Calculated properties

According to r²SCAN, Zr2Rh in Cmcm has an unscreened Drude plasma frequency ħω_p of 4.12 eV, a smallest principal Drude plasma energy ħω_p of 2.64 eV, a lowest volume plasmon energy Ep of 12.15 eV, a LSPR quality factor −ε′/ε″ (λ = 633 nm) of 0.31, a solar absorptivity of the opaque material of 37 % and a luminous transmittance T_lum for a 10 nm thin film of 21 %.
At the r²SCAN level, DyPd2Ga in Pnma shows an unscreened Drude plasma frequency ħω_p of 3.57 eV, a smallest principal Drude plasma energy ħω_p of 2.96 eV, a lowest volume plasmon energy Ep of 12.72 eV, a LSPR quality factor −ε′/ε″ (λ = 633 nm) of 0.13, a solar absorptivity of the opaque material of 43 % and a luminous transmittance T_lum for a 10 nm thin film of 28 %.
At the r²SCAN level, CaY2GaO in P4/mmm shows an unscreened Drude plasma frequency ħω_p of 3.11 eV, a smallest principal Drude plasma energy ħω_p of 2.50 eV, a lowest volume plasmon energy Ep of 0.71 eV, a width of the transparency window above the plasmon of 0.12 eV, a solar absorptivity of the opaque material of 49 % and a luminous transmittance T_lum for a 10 nm thin film of 24 %.
At the r²SCAN level, Sc3AsS2 in P-3m1 shows an unscreened Drude plasma frequency ħω_p of 5.01 eV, a smallest principal Drude plasma energy ħω_p of 4.62 eV, a lowest volume plasmon energy Ep of 18.87 eV, a solar absorptivity of the opaque material of 48 %, a luminous transmittance T_lum for a 10 nm thin film of 59 % and a hyperbolic window width of 0.00 eV.
According to r²SCAN, Y2ScZn in Imm2 has an unscreened Drude plasma frequency ħω_p of 2.39 eV, a smallest principal Drude plasma energy ħω_p of 1.67 eV, a lowest volume plasmon energy Ep of 12.61 eV, a solar absorptivity of the opaque material of 44 %, a luminous transmittance T_lum for a 10 nm thin film of 28 % and a hyperbolic window width of 0.00 eV.
According to r²SCAN, MgTa4Ir5 in P4/mmm has an unscreened Drude plasma frequency ħω_p of 6.38 eV, a smallest principal Drude plasma energy ħω_p of 5.85 eV, a lowest volume plasmon energy Ep of 15.22 eV, a solar absorptivity of the opaque material of 40 %, a luminous transmittance T_lum for a 10 nm thin film of 20 % and a hyperbolic window width of 0.00 eV.
At the r²SCAN level, Ca2Y2Rh3 in R-3m shows an unscreened Drude plasma frequency ħω_p of 3.17 eV, a smallest principal Drude plasma energy ħω_p of 2.81 eV, a lowest volume plasmon energy Ep of 10.68 eV, a LSPR quality factor −ε′/ε″ (λ = 633 nm) of 0.50, a solar absorptivity of the opaque material of 40 % and a luminous transmittance T_lum for a 10 nm thin film of 40 %.
At the r²SCAN level, Zr3Cu2AuAl3 in P-62m shows an unscreened Drude plasma frequency ħω_p of 1.61 eV, a smallest principal Drude plasma energy ħω_p of 1.38 eV, a lowest volume plasmon energy Ep of 15.46 eV, a solar absorptivity of the opaque material of 44 %, a luminous transmittance T_lum for a 10 nm thin film of 22 % and a hyperbolic window width of 0.00 eV.